Computed values

compound & space group & case & functional & remark & result \\
\hline
amorphous In-Zn oxide (In:Zn = 2:1) & - & O atom (bonded to 4 In; to 3 In without the defect; 2.63 Å from the defect) at an O vacancy holding two H (charge 0; as two H on metals; the missing O was bonded to 4 In; nearest metals In at 2.1 Å, In at 2.2 Å, In at 2.7 Å, In at 3.0 Å and In at 3.5 Å) & LAK on r2SCAN geometries & such values missed their lab check; a learned potential made the glass; the structure isn't a minimum in HSE06 & nuclear quadrupole coupling constant C_Q of ¹⁷O 1.30 MHz \\
surface reaction Al(CH$_{3}$CH(CH$_{2}$)CH$_{3}$)3(ads) + TiBr$_{4}$(ads) → Al(CH$_{3}$CH(CH$_{2}$)CH$_{3}$)3Br(ads) + TiBr$_{3}$(ads) on Al-terminated Al$_{3}$Ti(110) & - & - & rev-vdW-DF2 & this method puts whole depositions too far uphill; the program warned about an electronic state & reaction energy E$_{rxn}$, non-interacting separate adsorbates 0.19 eV \\
gas-phase dissociative electron attachment e⁻ + VCl3(OEt) → VCl2(OEt)⁻ + Cl & - & - & ωB97M-V//ωB97X-D3(BJ) & not checked against measurements & thermodynamic energy threshold E$_{thr}$ at 0 K 0.83 eV \\
hydroxylated (-111) face of monoclinic-phase ZrO$_{2}$ bearing 4.5 bridging OH groups per square nanometer & - & surface Zr atom (bonded to 6 O, and to O of the adsorbate; 1.8 Å below the adsorbate-free surface's top heavy atom) beside intact adsorbed MoO2Cl2, surface coverage 0.75 nm⁻² & PBEsol ΔSCF on r2SCAN+rVV10 geometries & its lab check passed, but had no case like this; its calibration, in a metal, may not carry over; a bond of the surface opens; less sure for a transition metal in a compound & Zr 3d5/2 core ionization energy (relative to the vacuum level of the surface with no adsorbate, calibrated using one experimental peak) 185.89 eV \\
gaseous [(GaF3)2]⁺ & - & doublet, cation of: gallium trifluoride dimer & ωB97X-D3(BJ) & - & interatomic distance d(Ga-Ga) 2.781 Å; shortest Ga–F interatomic distance 1.690 Å \\
the gas-phase dissociative ionization e⁻ + GeHMe2 → GeHMe⁺ + CH3 + 2 e⁻ & - & - & r2SCAN-D4//ωB97X-D3(BJ) & not checked against measurements & thermodynamic energy threshold E$_{thr}$ at 0 K 10.40 eV \\
SiCl$_{2}$N(CH$_{3}$)$_{2}$* dissociation to SiClN(CH$_{3}$)$_{2}$* and Cl* on C54-phase TiSi$_{2}$(131) with mixed Si/Ti termination (indexed with a < b < c) & - & - & r2SCAN+rVV10//rev-vdW-DF2 & the same calculation in rev-vdW-DF2 missed its lab check; a reactant or product has no intact minimum & barrier height from the adsorbed reactant to the transition state 0.06 eV \\
gaseous MnMe(CO)2 & - & name: dicarbonyl(methyl)manganese & binary-encounter-Bethe (BEB) theory on Hartree-Fock orbitals with an ωB97M-V threshold & not checked against measurements; Hartree-Fock's electronic state may differ from DFT's & Maxwellian electron-impact ionization rate coefficient at T$_{e}$ = 2 eV 5.7e-16 m³/s; Maxwellian electron-impact ionization rate coefficient at T$_{e}$ = 3 eV 3.1e-15 m³/s; Maxwellian electron-impact ionization rate coefficient at T$_{e}$ = 5 eV 1.6e-14 m³/s; Maxwellian electron-impact ionization rate coefficient at T$_{e}$ = 10 eV 7.5e-14 m³/s \\
initially bare Si0.5Ge0.5(100), with buckled dimers (p(2×2)), after adsorbing 4.9 HCl per nm² & - & 1.23 nm² cell & rev-vdW-DF2//r2SCAN+rVV10 & a rebuilt layer, which a real surface needn't reach; one random arrangement of the alloy; r2SCAN+rVV10 missed its lab check on level shifts & change in vacuum level on surface modification, aligned to the potential in the slab interior 0.39 eV \\
amorphous Si3N4 with 4.3 NH2 and 4.3 NH per nm² & - & reaction [C2H3O2]* + MoF6 → F* + [C2H3O2]MoF5 at a full inhibitor layer of acetic acid (bound by AcOH + NH2* → C2H3O2* + NH3; 4.3 per nm²), 1.16 nm² cell, gas at 10 Pa & transition-state theory on rev-vdW-DF2//r2SCAN+rVV10 & not checked against measurements; from a constrained structure, not a true saddle; its edge-sharing tetrahedra may be unusually reactive; one patch of a glass that a learned potential made; the slab has a lower form; with estimated vibrations & log10(r$_{net}$ / s⁻¹) per site at 250 °C, competing reactions neglected -8.2; log10(r$_{net}$ / s⁻¹) per site at 400 °C, competing reactions neglected -6.4; log10(r$_{net}$ / s⁻¹) per site at 550 °C, competing reactions neglected -5.3 \\
COH* → OH* + C* on Si-terminated NbSi$_{2}$(10-12) & - & - & rev-vdW-DF2 & - & length of the breaking C-O bond in the transition state 1.89 Å; ν$_{imag}$ of the transition state (magnitude, slab frozen) 382 cm⁻¹; net adsorbate charge at the transition state from Bader analysis -2.19 e; ΔZPE‡ (forward) -0.04 eV \\
La,Ge-codoped polar orthorhombic (Pca2_1) ZrO$_{2}$ with La on 6.25% and Ge on 3.12% of the cation sites and compensating vacancies on 1.56% of the O sites & - & σ = 0, Zr$_{29}$La$_{2}$GeO$_{63}$ SQS (one configuration), monodomain, direction 1 = longest axis, direction 3 = +P defined from the fluorite structure & r2SCAN+rVV10 & not checked against measurements & e33 piezoelectric coefficient -1.12 C m⁻²; e31 piezoelectric coefficient -1.00 C m⁻²; e32 piezoelectric coefficient -1.36 C m⁻²; e15 piezoelectric coefficient 0.22 C m⁻²; e24 piezoelectric coefficient 0.64 C m⁻² \\
bixbyite indium oxide & - & yttrium substituting for indium (YIn), C2 In site, q = 0, 1×10²⁰ defects/cm³, at 300 K within the relaxation time approximation & HSE06 (partly with r2SCAN force constants) + T-matrix and Boltzmann transport & the same calculation in r2SCAN missed its lab check & frequency below which phonons contribute 50% of κ$_{L}$ 1.6 THz; cutoff phonon mean free path for 50% accumulation of κ$_{lat}$ 120 nm \\
amorphous 3:1:1 indium-gallium-zinc oxide & - & metal with a share of the trapped electrons at interstitial H (charge -1; with two electrons trapped on metals) & LAK ΔSCF on r2SCAN geometries & not checked against measurements; a learned potential made the glass; without the cell's charged background, about 0.2 eV higher per unit of positive charge; most sites may ionize in a larger cell; some sites include a lasting rearrangement of the glass; most sites are probably less stable than at charge +1 & mean shift in Ga 2p core-electron binding energy (ΔCEBE) across 5 sites where the atom is gallium, measured from that element's average in the defect-free film -0.72 eV; minimum Ga 2p core-level binding-energy shift over 5 Ga sites (relative to the Ga mean in the defect-free film) -0.94 eV; Ga 2p core-level binding energy shift relative to the Ga average in the defect-free film (maximum over 5 sites where the atom is Ga) -0.28 eV \\
tetragonal strontium titanate & I4/mcm, no. 140 & aluminum substituting for titanium (AlTi), charge +1, spin 1, about C1 symmetry, nucleus: O with 1 Al at 1.94 Å, 1 Ti at 2.15 Å and 3 Sr at 2.75 to 2.82 Å, with the most spin, mean of 2 alike & r2SCAN on HSE06 geometries & some of the distortion may be the host's own; in a test radical the isotropic part was over 25% off the all-electron value & isotropic ¹⁷O HFCC -32.4 MHz; oxygen-17 anisotropic hyperfine constant b, defined by A∥ = a + 2b -43.1 MHz \\
Si(111), with one H on each top Si atom & - & etch step (*Si)SiH2(OH) + HF(g) + H2O(g) → *SiH + H2O(g) + SiH2F(OH)(g) (HF breaking the last Si-Si back bond, with H2O as the proton's relay), 1.15 nm² cell & r2SCAN+rVV10 & - & bond length of the newly formed Si–H bond in the product state 1.50 Å \\